First-principles data

Within DFT-r2SCAN, bromine interstitial migration in TiO2 (rutile, singly positive) (remark: this method missed its lab check) is found to have a three-dimensional diffusion barrier of 0.94 eV.
Silver interstitial migration in BeO (P63mc) (wurtzite, singly positive) was studied in DFT-r2SCAN (remark: In r2SCAN a form with the displaced host atom further from the guest, or the host further rearranged, lies up to 0.2 eV below the lowest compact form), where its barrier to migration along the (0 0 1) plane equals 0.84 eV and its migration barrier ΔE_m in all three dimensions (upper limit) equals 1.18 eV.
Within RPA+ on r²SCAN's orbitals, migration of the oxygen vacancy in Al2O3 (corundum, doubly positive) (remark: not checked against measurements) is found to have a hopping barrier ΔE_mig (single hop, 3rd shortest distance, d = 2.73 Å) of 1.92 eV.
Oxygen-vacancy-assisted migration of oxygen-site nitrogen in Sc2O3 (Ia-3) (bixbyite, singly positive) was studied in DFT-r2SCAN, where its three-dimensional migration energy equals 1.52 eV and its maximum E_saddle among steps that move the dopant equals 1.38 eV.
Lithium interstitial migration in ZnSe (singly positive) was studied in DFT-r2SCAN (remark: this method missed its lab check), where its three-dimensional diffusion barrier equals 0.48 eV.
Within DFT-r2SCAN, carbon interstitial migration in GeO2 (α-quartz, net charge 0) (remark: this method missed its lab check) is found to have a migration energy along the [0 0 1] direction of 2.72 eV.
Within DFT-r2SCAN, palladium interstitial migration in MgO (doubly positive) is found to have a three-dimensional migration energy of 1.11 eV.
Within DFT-r2SCAN, Sn migration by the interstitial mechanism in HfO2 (Pca21) (polar orthorhombic, charge 0) is found to have a migration energy along [1 0 0] of 1.44 eV, an upper limit on E_mig for (0 1 0) in-plane diffusion of 1.54 eV and a migration barrier ΔE_m in all three dimensions (upper limit) of 2.13 eV.
Chlorine interstitial migration in BAs (F-43m) (zinc-blende, singly negative) was studied in DFT-r2SCAN, where its three-dimensional migration energy equals 1.59 eV.
Within r²SCAN on a learned potential's paths, migration of the magnesium vacancy in karrooite (MgTi2O5) (ion charge: 2, path: the easiest) is found to have a barrier height for migration of 1.10 eV.
Within r²SCAN on a learned potential's paths, N migration by the vacancy mechanism in Mo3N2 (R-3m) (path: the easiest) is found to have a barrier height for migration of 2.42 eV.
Nickel interstitial migration in ZnO (doubly positive, unpaired electrons: 2) was studied in DFT-r2SCAN (remark: this method missed its lab check), where its hopping barrier within the (0 0 1) plane equals 1.11 eV.
Calcium interstitial migration in SiC (4H, doubly positive) was studied in DFT-HSE06 (remark: this method missed its lab check), where its hopping barrier within the (0 0 1) plane equals 2.74 eV.
Within DFT-r2SCAN, magnesium interstitial migration in C (diamond-cubic, doubly positive) is found to have a three-dimensional diffusion barrier of 2.02 eV.
N migration by the interstitial mechanism in SrTiO3 (tetragonal, charge -1) was studied in CCSD(T) embedded in RPA+ (remark: this method missed its lab check), where its three-dimensional diffusion barrier equals 1.16 eV.
Within DFT-r2SCAN, bromine interstitial migration in SiGe (F-43m) (ordered zinc-blende, singly negative) is found to have a three-dimensional migration energy of 1.33 eV.
Within DFT-r2SCAN, S migration by the vacancy mechanism in La2O3 (P-3m1) (hexagonal, on O's site, paired with a vacancy of O, charge +2) is found to have a barrier to migration along the (0 0 1) plane of 1.52 eV and a migration barrier ΔE_m in all three dimensions (upper limit) of 2.19 eV.
Within RPA+ on r²SCAN's orbitals, nickel interstitial migration in ZrO2 (monoclinic, doubly positive) (remark: At the highest saddle the closed shell isn't the lowest electronic state; If the spin changes on the way, to 2 unpaired electrons, the barrier in r2SCAN could be as low as 3.06 eV; If the spin changes on the way, to 2 unpaired electrons, the barrier in HSE06 could be as low as 2.79 eV; this method missed its lab check) is found to have a hopping barrier within the (1 0 0) plane of 3.66 eV.
Within DFT-r2SCAN, N migration by the interstitial mechanism in W (Im-3m) (bcc) is found to have a three-dimensional migration energy of 0.85 eV.
Zn migration by the interstitial mechanism in Si2N2O (orthorhombic, charge +2) was studied in CCSD(T) embedded in RPA+ (remark: this method missed its lab check), where its migration energy along the [0 0 1] direction equals 0.77 eV.
Within DFT-r2SCAN, antimony interstitial migration in InP (singly positive) is found to have a three-dimensional diffusion barrier of 1.04 eV.
Within r²SCAN+rVV10 on a learned potential's paths, tellurium interstitial migration in CdTe (path: the easiest) is found to have a barrier height for migration of 0.10 eV.
Within r²SCAN on a learned potential's paths, magnesium interstitial migration in rutile MgF2 (P42/mnm) (ion charge: 2, path: the easiest) is found to have a barrier height for migration of 0.45 eV.
Within DFT-r2SCAN, indium interstitial migration in WS2 (P63/mmc) (bulk 2H, singly positive) (remark: r2SCAN's barrier changed by -0.28 eV from the smaller supercell to the larger, so it may not be converged in the cell's size) is found to have a barrier to migration along the (0 0 1) plane of 1.48 eV.